Calculated properties

reaction Hf(cyclo[CCHCHCHCH])(Cp)* → Hf(Cp)* + cyclo[CCHCHCHCH]* on Si-terminated HfSi(210) (axes b < c < a); rev-vdW-DF2; Hf–C distance in the transition state, breaking bond: 2.87 angstrom; ν‡ (magnitude of the imaginary frequency, fixed slab): 45 1/cm; net QTAIM charge on the adsorbate in the transition state: -0.70 e; E$_{ZPE}$(TS) − E$_{ZPE}$(IS): 0.00 eV